DFT results

A neutral silicon antisite on the cobalt site in rhombohedral NiCoSi4 in R-3m (24-atom cell) was studied in DFT-r2SCAN, where its electronic density of states near the Fermi level (within about 0.4 eV) equals 0.237 states/eV per atom.
Within DFT-r2SCAN, A15 Mo3Os in Pm-3n is found to have an electronic density of states near the Fermi level (within about 0.4 eV) of 0.919 states/eV per atom.